DFT results

C10H17NO5S (space group P-1)
functional: r2SCAN+rVV10
d_NN(H–N): 1.03 Å
d_NN(C–H): 1.08 Å
d_NN(C–O): 1.22 Å
d_NN(O–S): 1.43 Å
nearest-neighbour C–C distance: 1.49 Å

C3H2N6O2 (space group P212121)
functional: r2SCAN+rVV10
d_NN(C–H): 1.09 Å
d_NN(C–N): 1.15 Å
d_NN(O–N): 1.22 Å
nearest-neighbour N–N distance: 1.30 Å